Task: estimate the GGA-PBEsol result for a (110) slab of intermetallic MnCo₅Ga₄ (space group P4/mmm) (thickness t = 8.0 Å).
Answer: specific surface energy 1.9 J/m²

Task: estimate the PET-OMat-S (machine-learned potential) result for a (110) slab of sodium nickel oxide (space group P2₁/c) (thickness t = 11.7 Å).
Answer: specific surface energy 1.2 J/m²

Q: What does SOGGA give for the (100) surface of Pd3Se2 (space group Cmcm) (3.6 Å film) (remark: doubtful: it includes the strain energy of another functional's geometry)?
A: The specific surface energy is 0.4 J/m².

Q: What does vdW-DF-cx give for a (101) slab of titanium aluminum antimonide Ti₅AlSb₂ (space group I4/mcm) (thickness t = 9.2 Å) (remark: doubtful: it includes the strain energy of another functional's geometry)?
A: The specific surface energy is 1.9 J/m².

Q: What does HISS give for a (112̄0) slab of strontium lanthanum phosphide SrLa₂P (space group R3m) (thickness t = 4.1 Å) (remark: doubtful: it includes the strain energy of another functional's geometry)?
A: The specific surface energy is 0.7 J/m².

Task: estimate the GGA-PBEsol result for a (112̄0) slab of beryllium mercury zinc telluride Be₂HgZnTe₄ (space group P3m1) (thickness t = 8.3 Å).
Answer: specific surface energy 0.2 J/m²

Task: estimate the r²SCAN result for a (100) slab of silver copper aluminum telluride AgCuAl₂Te₄ (space group I4̄2m) (thickness t = 15.2 Å).
Answer: specific surface energy 0.8 J/m²

Task: estimate the r²SCAN result for a (110) slab of intermetallic Sc₂RuZn₂ (space group I4/mmm) (thickness t = 6.8 Å).
Answer: specific surface energy 1.5 J/m²

Task: estimate the GGA-PBEsol result for a (100) slab of magnesium mercury telluride MgHg₂Te₃ (space group Cmc2₁) (thickness t = 20.6 Å).
Answer: specific surface energy 0.1 J/m²

Task: estimate the HSE result for a (110) slab of intermetallic HgSnBi₂ (space group Fm3̄m) (thickness t = 10.8 Å) (remark: doubtful: it includes the strain energy of another functional's geometry).
Answer: specific surface energy 0.2 J/m²

Task: estimate the LDA result for the (100) surface of Hf2Co2Au (space group P4/mbm) (10.4 Å film) (remark: doubtful: it includes the strain energy of another functional's geometry).
Answer: specific surface energy 2.4 J/m²

Task: estimate the SOGGA result for a (112̄0) slab of ordered Ag₃In₀.₅Al₀.₅ (space group R3̄) (thickness t = 7.6 Å) (remark: doubtful: it includes the strain energy of another functional's geometry).
Answer: specific surface energy 1.1 J/m²